Calculated properties

* NaCuInGaO₄ (P3m1, No. 156): PBE+rVV10L computed band gap 0.00 eV